{"formula": "amorphous In-Zn oxide (In:Zn = 5:1)", "case": "In atom (bonded to 5 O; 2.50 Å from the defect) at an O vacancy holding two H (charge 0; as two H on metals; the missing O was bonded to 3 In; nearest metals In at 1.8 Å, In at 2.3 Å, In at 2.4 Å, In at 3.1 Å and In at 3.3 Å)", "xc": "LAK on r2SCAN geometries", "remark": "such values missed their lab check, which had only other elements; a learned potential made the glass", "QCC C_Q for In-115 [MHz]": -169}
{"formula": "amorphous In-Ga-Zn oxide (In:Ga:Zn = 5:1:3)", "case": "In atom (bonded to 5 O; 3.67 Å from the defect) at an O vacancy (charge +2; the missing O was bonded to 1 In, 1 Ga and 1 Zn; nearest metals Ga at 1.8 Å, Zn at 2.1 Å, In at 2.4 Å, Zn at 3.3 Å and In at 3.4 Å)", "xc": "LAK on r2SCAN geometries", "remark": "such values missed their lab check, which had only other elements; a learned potential made the glass", "QCC C_Q for In-115 [MHz]": -229}
{"formula": "amorphous In-Ga oxide (In:Ga = 1:2)", "case": "In atom (bonded to 5 O; 3.12 Å from the defect) at an O vacancy holding one H (charge +1; as H on metal; the missing O was bonded to 2 In and 1 Ga; nearest metals Ga at 1.9 Å, In at 2.7 Å, Ga at 3.0 Å, Ga at 3.2 Å and In at 3.2 Å)", "xc": "LAK on r2SCAN geometries", "remark": "such values missed their lab check, which had only other elements; a learned potential made the glass", "QCC C_Q for In-115 [MHz]": 195}
{"formula": "In-Ga-O in the amorphous phase (In:Ga at. ratio 1:1)", "case": "In atom (neighbours O at 2.01, 2.07, 2.13, 2.15 and 2.30 Å; nearest metal Ga at 3.03 Å; 2.38 Å from the defect) at an O vacancy (charge +2; the missing O was bonded to 3 In and 1 Ga; nearest metals In at 2.4 Å, In at 2.5 Å, Ga at 2.7 Å, In at 2.7 Å and Ga at 3.2 Å)", "xc": "DFT (r2SCAN)", "remark": "such values missed their lab check, which had only other elements; a learned potential made the glass; the structure isn't a minimum in HSE06", "QCC C_Q for In-115 [MHz]": -314, "asymmetry parameter of the nuclear quadrupole interaction": 0.85}
{"formula": "amorphous In2O3", "case": "In atom (neighbours O at 2.08, 2.19, 2.20, 2.24 and 2.29 Å; H at 1.90 Å; nearest metal In at 3.18 Å; 1.9 Å from the defect) at interstitial H (charge -1; as H on metal; nearest metals In at 1.9 Å, In at 2.0 Å, In at 2.9 Å, In at 3.3 Å and In at 3.4 Å)", "xc": "LAK on r2SCAN geometries", "remark": "such values missed their lab check, which had only other elements; a learned potential made the glass; the structure isn't a minimum in HSE06; usually not the lowest form at this charge", "QCC C_Q for In-115 [MHz]": -220, "asymmetry parameter of the nuclear quadrupole interaction": 0.54}
{"formula": "a-InGaZnO4 (cooling rate 270 K/ps)", "case": "In atom (bonded to 5 O; 3.35 Å from the defect) (the lower in coupling of 2 such) at an O vacancy with one H 4.6 Å away (charge +1; as H on metal; the missing O was bonded to 1 In and 3 Zn; the metals nearest to the vacant site are Zn at 1.9 Å, Zn at 2.3 Å, In at 2.6 Å, Zn at 2.9 Å and Ga at 3.2 Å)", "xc": "LAK on r2SCAN geometries", "remark": "such values missed their lab check, which had only other elements; a learned potential made the glass; includes a lasting rearrangement of the glass", "QCC C_Q for In-115 [MHz]": -154}
{"formula": "amorphous indium gallium zinc oxide with an atomic ratio of In:Ga:Zn = 2:3:1", "case": "In atom (bonded to 4 O; to 5 O without the defect; 2.39 Å from the defect) at an O vacancy with one H 2.9 Å away (charge -1; as H on metal; the missing O was bonded to 2 In and 2 Ga; the metals nearest to the vacant site are Zn at 0.9 Å, In at 2.2 Å, In at 2.4 Å, Ga at 2.6 Å and Zn at 3.4 Å)", "xc": "LAK on r2SCAN geometries", "remark": "such values missed their lab check, which had only other elements; a learned potential made the glass; metals trap two of the electrons, and in HSE06 such forms are almost never as stable as charge +1", "QCC C_Q for In-115 [MHz]": -124}
{"formula": "In-Zn-O in the amorphous phase (In:Zn at. ratio 2:1)", "case": "In atom (bonded to 5 O; 4.00 Å from the defect) at an O vacancy (charge 0; the missing O was bonded to 3 In and 1 Zn; nearest metals Zn at 1.8 Å, In at 1.8 Å, In at 2.5 Å, In at 2.7 Å and Zn at 3.8 Å)", "xc": "HSE06 on r2SCAN geometries", "remark": "such values missed their lab check, which had only other elements; a learned potential made the glass", "QCC C_Q for In-115 [MHz]": 400}